DFT results

DFT-r2SCAN run on K2Al2Sb2O7 (space group P-3m1, trigonal), at 300 K finished: lattice thermal conductivity (a) = 3.0 W/(m K), lattice thermal conductivity (b) = 3.0 W/(m K), lattice thermal conductivity (c) = 1.3 W/(m K)
r2SCAN+SOC run on Pd6PtAu (space group C2/m, monoclinic) finished: orbital moments (spins along [301], Pt) = 0.256 μB, orbital moments (spins along [301], Au) = 0.025 μB, orbital moments (spins along [0.14 0 1], Pt) = 0.236 μB, orbital moments (spins along [0.14 0 1], Au) = 0.032 μB
r2SCAN+SOC run on RhPt6Au (space group P4/mmm, tetragonal) finished: magnetic anisotropy constant = 4.18 MJ/m³, magnetic anisotropy energy = 3.2 meV per magnetic atom, magnetic anisotropy field = 33 T
DFT-r2SCAN run on Ti4TaMn5 (space group P4/mmm, tetragonal) finished: magnon bandwidth = 534 meV
DFT-r2SCAN run on Ir3Zn2Si (space group Cmmm, orthorhombic) finished: field gradient Vzz (Si) = -0.39 ×10²¹ V/m², field gradient's asymmetry (Si) = 0.75
r2SCAN+rVV10 run on monoclinic NbSe3 (001) covered by cubic YNi2 (110) finished: work of separation = 2.31 J/m², shortest distance across = 2.25 Å, contact potential = -1.27 eV
DFT-r2SCAN run on Mg4NiIrIn2 (space group P-6m2, hexagonal) finished: field gradient Vzz (Ir) = -1.41 ×10²¹ V/m², field gradient's asymmetry (Ir) = 0.00
DFT-r2SCAN run on ordered Ta1.8Nb0.2O5 (space group I-4, tetragonal) finished: rms displacement at 298 K (Ta, perpendicular to c) = 0.058 Å
r2SCAN+rVV10 with HSE06 band edges run on ordered Ba1.5Sr1.5SbN (space group P63/mmc, hexagonal), Ba_Sr, in the growth that favours it most finished: formation energy with Fermi level in mid gap = 0.12 eV
DFT-r2SCAN run on Sm2CF2 (space group P-3m1, trigonal) finished: energy above hull = 0.0 meV/atom
r2SCAN+rVV10 run on Y6OsI10 (space group P-1, triclinic) finished: field gradient Vzz (Os) = 103 ×10²¹ V/m², field gradient's asymmetry (Os) = 0.03, quadrupole coupling size (Os) = 2140 MHz, highest NQR line (Os) = 1070 MHz
r2SCAN+SOC run on ScHfFe2 (space group P4/mmm, tetragonal) finished: orbital moments (spins along b, Fe) = 0.059 μB